Simulation summary

When CdMgSrAs2O8 in R3, No. 146 is calculated with DFT-r2SCAN, the mean electron effective mass is 0.37 m_e. We ran DFT-PBEsol on PbZr2Ca2GeO10 in P1, No. 1 and found that its mean electron effective mass is 0.74 m_e. We ran DFT-PBEsol on the rhodium scandium aluminum sulfide RhScAl2S6 in R-3, No. 148 and found that its mean electron effective mass is 1.12 m_e. When LaFBrI in R3m, No. 160 is calculated with r2SCAN+D3(BJ) (remark: doubtful), the mean electron effective mass is 3.36 m_e. We ran DFT (LDA) on Mg5Se3Te2 in R3m, No. 160 and found that its mean electron effective mass is 0.18 m_e. We ran rSCAN on the beryllium silver iodide BeAg2I4 in I-42m, No. 121 and found that its mean electron effective mass is 0.26 m_e. We ran DFT-HSE06 on the francium bismuth chloride FrBiCl6 in R-3, No. 148 and found that its mean electron effective mass is 1.11 m_e. When Al2Au2Se3Te in C2, No. 5 is calculated with DFT-PBEsol, the mean electron effective mass is 0.19 m_e. We ran DFT-r2SCAN on HgPb6S6Se in R3m, No. 160 and found that its mean electron effective mass is 0.21 m_e. When AuLi4I2Cl in P2/m, No. 10 is calculated with DFT-r2SCAN, the mean electron effective mass is 0.29 m_e. When SrAs2Sc2O7 in R32 is calculated with TASK, the mean electron effective mass is 3.81 m_e. We ran r2SCAN+rVV10 on MgGa2SnO6 in P-3m1 and found that its mean electron effective mass is 0.31 m_e. We ran DFT-r2SCAN on CdIn2PbCl6 in R3 and found that its mean electron effective mass is 0.47 m_e. When Al2GaBN4 in I-4, No. 82 is calculated with AM05, the mean electron effective mass is 0.46 m_e. We ran vdW-DF-cx on ScInAl2N4 in P-4m2 and found that its mean electron effective mass is 0.26 m_e. When CdSbP in C2, No. 5 is calculated with LAK, the mean electron effective mass is 0.24 m_e.